Calculated properties

When a defect pair of a Sc-on-Al substitution and a N-site vacancy in wurtzite AlN (charge 0, spin 1/2, about Cs symmetry, nucleus: N with 4 Al at 1.88 to 1.90 Å, 4.23 Å from the atom with the most spin, mean of 2 alike) is calculated with HSE06, the isotropic ¹⁴N hfcc is 3.32 MHz, the dipolar hyperfine coupling T of ¹⁴N (A∥ = A_iso + 2T) is 0.51 MHz, the CQ(¹⁴N) is 0.26 MHz, the quadrupolar asymmetry parameter ηQ is 0.67, the integrated spin magnetization in the atom's Voronoi volume is 0.010 electrons and the Ns↑ − Ns↓ in the atom's PAW sphere is 0.001 electrons.

We ran DD-PBE0 on HSE06 geometries on a Mo-on-Ga substitution in wurtzite GaN (charge +2, spin 1/2, about Cs symmetry, nucleus: N with 1 Mo at 1.93 Å and 3 Ga at 2.03 Å, 1.93 Å from the atom with the most spin) and found that its isotropic ¹⁴N hfcc is -2.31 MHz, its dipolar hyperfine coupling T of ¹⁴N (A∥ = A_iso + 2T) is 2.69 MHz, its CQ(¹⁴N) is 0.71 MHz and its integrated spin magnetization in the atom's Voronoi volume is 0.044 electrons.